Computed values

Compound	Symmetry	System	Method	Remark	Result	measured
α-Mg3Sb2	-	+3% biaxial strain in the (0001) plane, other dimensions held	r2SCAN	-	average nearest-neighbor distance 2.942 angstrom; min. Sb–1NN distance 2.880 angstrom; longest Sb bond length in the first coordination shell 3.190 angstrom	-
TaTiCN	P4/mmm	-	MACE-MPA-0 (machine-learned potential)	-	ΔEf -1.1 eV per atom	-
B2 RuZr	-	-	AM05	-	DOS within ~0.2 eV of EF 0.304 states/eV per atom; average band velocity magnitude at EF 6.993 10⁵ m/s; arithmetic mean of the Voigt and Reuss shear moduli 87.20 GPa; VRH-averaged elastic modulus E 228.2 GPa; c11 359.7 GPa; c12 118.1 GPa	-
MoNbCN	P3m1	-	PET-OMat-S (machine-learned potential)	-	ΔEf -0.4 eV per atom	-
cubic GaSb	-	at 3 GPa	PBEsol	-	theoretical bandgap 0.4 eV	GaSb (cubic, F-43m) at ambient pressure: band gap 0.7 eV (300 K)
alpha-Ti	-	+0.8% biaxial strain in the (0001) plane	PET-MAD-S 1.6 (machine-learned potential)	without LO-TO splitting	highest phonon wavenumber at q = 0 (without LO–TO splitting) 193 cm⁻¹	-
RhAgCu2	P3m1	-	PBEsol	-	ΔEf 0.1 eV per atom	-
beta-Ga2O3	C2/m	-	LAK	-	theoretical bandgap 3.2 eV	band gap 4.8 eV (β, 298 K)
ordered Mg0.75Zn0.25O	I4/mmm	+2.4% biaxial strain in the (001) plane	PBE0@PBE	-	theoretical Eg^dir 5.791 eV	-
cubic Rb2GeF6	-	on the lattice of Rb2PdF6	r2SCAN	-	average nearest-neighbor distance 2.082 angstrom; average distance from the Ge site to its 6 nearest neighbors 1.812 angstrom	-
InCuPd2	P3m1	-	r2SCAN	-	theoretical bandgap 0.0 eV	-
rock-salt NbC	-	at 2.5 GPa	PBE	-	DOS within ~0.2 eV of EF 0.377 states/eV per atom; average band velocity magnitude at EF 7.872 10⁵ m/s; unscreened plasma energy averaged over polarisation directions 7.360 eV; directionally averaged resistivity–mean free path product 7.229 10⁻¹⁶ Ω m²	-
ordered Sc0.25Ga0.25Al0.5N	P4mm	+2% uniaxial strain along [001]	PBEsol	-	c33 303.8 GPa; c44 205.4 GPa; strain energy 3.155 meV atom⁻¹; stress along the uniaxial loading direction (positive for tension) 5.292 GPa; Voigt-Reuss-Hill Poisson ratio ν_VRH 0.199; longitudinal acoustic velocity (polycrystalline average) 9.417 km s⁻¹	-
Ga2Ca	P63/mmc	-	PBE	-	DOS within ~0.4 eV of EF 0.167 states/eV per atom	-
Ti2AlN	P63/mmc	+1% biaxial strain in the (0001) plane	PBE	-	average volume per atom 13 A^3/atom	-
rock-salt BaS	Fm-3m	-	PBE	-	bulk modulus B0 42 GPa	bulk modulus 55.6 GPa